When RaLaZnAmO₅ [Fmmm, #69] is calculated with DFT (r2SCAN), the VBM offset between the two spin channels is 1.41 eV and the width of the fully spin-polarized energy window above the CBM is 2.05 eV.

When Bi₂MnF₁₁ [C2/c, #15] is calculated with r²SCAN+U, the V_zz(Bi) is -5.70 ×10²¹ V/m², the EFG asymmetry (Bi) is 0.79, the size of the Bi NMR quadrupolar coupling C_Q is 58.1 MHz, the highest-frequency Bi NQR line is 9.18 MHz, the V_zz(Mn) is 3.30 ×10²¹ V/m² and the EFG asymmetry (Mn) is 0.16.

When C₃₀H₂₈S₂ [P1̄, #2] is calculated with r²SCAN+rVV10 shifted to the HSE06 gap, the principal refractive index at 589 nm (axis inclined 30° to c) is 1.62, the refractive index for 589 nm light polarised at an angle of 12° to the a-axis is 1.87 and the index of refraction at 38° to the b-axis for a wavelength of 589 nm is 2.97.

We ran r²SCAN+rVV10 on Cm₂SeCl₄ [C2/c, #15] and found that its maximum spin moment within an atomic sphere is 6.71 Bohr magnetons and its stabilization energy of the best altermagnetic state over the best competing magnetic state is -1.4 meV per magnetic atom.

We ran r²SCAN shifted to the HSE06 gap on Rb₂Hf₆O₁₃ [C2/m, #12] and found that its threshold energy for direct absorption of 1 per micrometer is 6.49 eV, its theoretical energy difference ΔE (absorption onset minus band gap) is 0.34 eV, its threshold energy for direct absorption of 10 per micrometer is 6.77 eV, its optical absorption coefficient for vertical transitions at a wavelength of 589 nm is 0.00 per μm and its ideal PCE at 0.5 μm absorber thickness (direct transitions only) is 0.0 %.

We ran r²SCAN+rVV10 on Fr2Te [Fm-3m] and found that its band gap pressure coefficient is 78.9 meV/GPa, its theoretical band gap volume deformation potential is -0.92 eV, its theoretical direct band gap deformation potential ∂E_g,dir/∂ln V is -2.48 eV and its incompressibility K is 11.7 GPa.

When LaPdIn₄ [Cmcm, #63] is calculated with DFT (r2SCAN), the V_zz(La) is 7.14 ×10²¹ V/m², the EFG asymmetry (La) is 0.12, the size of the La NMR quadrupolar coupling C_Q is 35.6 MHz, the highest-frequency La NQR line is 7.61 MHz, the V_zz(Pd) is 1.52 ×10²¹ V/m² and the EFG asymmetry (Pd) is 0.56.

We ran r²SCAN+rVV10 on Au(AsF₆)F [P2₁/c, #14] and found that its V_zz(As) is -4.37 ×10²¹ V/m², its EFG asymmetry (As) is 0.38, its size of the As NMR quadrupolar coupling C_Q is 32.9 MHz and its highest-frequency As NQR line is 16.8 MHz.

When Ac4SiS3 [I4/mmm] is calculated with r²SCAN+rVV10, the ħω_p (intraband, unscreened) is 3.91 eV, the lowest principal unscreened plasma frequency is 3.57 eV, the energy of the lowest plasmon mode is 12.29 eV, the solar absorptance of an opaque sample is 59 %, the luminous transmittance T_lum for a 10 nm thin film is 62 % and the width of the energy range where the principal components of Re ε differ in sign is 0.00 eV.

When zircon erbium orthovanadate is calculated with DFT (r2SCAN), the size of the O NMR quadrupolar coupling C_Q is 1.20 MHz and the highest-frequency O NQR line is 0.330 MHz.

We ran DFT (r2SCAN) on NiCu₃ [Pmmm, #47] and found that its ħω_p (intraband, unscreened) is 6.13 eV, its lowest principal unscreened plasma frequency is 5.94 eV, its energy of the lowest plasmon mode is 10.85 eV, its localized surface plasmon resonance quality factor −ε_1/ε_2 at 633 nm is 0.54, its solar absorptance of an opaque sample is 31 % and its luminous transmittance T_lum for a 10 nm thin film is 25 %.

We ran r²SCAN shifted to the HSE06 gap on HfTi₂Ni₄Sb₄ [I4̄2m, #121] and found that its theoretical energy difference ΔE (absorption onset minus band gap) is 0.57 eV, its threshold energy for direct absorption of 10 per micrometer is 1.69 eV, its optical absorption coefficient for vertical transitions at a wavelength of 589 nm is 57 per μm and its ideal PCE at 0.5 μm absorber thickness (direct transitions only) is 16.8 %.